Computed values

ScTi2Pd2In3 (space group Amm2) by DFT-r2SCAN => volume per atom 19 Å3/atom
tetragonal Sr2Au4Zn3Al (space group P-4m2) by DFT-r2SCAN => volume per atom 21 Å3/atom
orthorhombic CsTlPdF6 (space group Imma) by DFT-r2SCAN => volume per atom 19 Å3/atom
monoclinic CuPtCl4 (space group C2/c) by r2SCAN+rVV10 => volume per atom 23 Å3/atom
monoclinic MnTiSe3 (space group P21/m) by r2SCAN+rVV10 => volume per atom 22 Å3/atom
cubic Ni21Sb2P6 (space group Fm-3m) by DFT-r2SCAN => volume per atom 12 Å3/atom
monoclinic CaSc5 (space group Cm) by DFT-r2SCAN => volume per atom 27 Å3/atom
ZrPtP (space group P-6m2) by DFT-r2SCAN => volume per atom 17 Å3/atom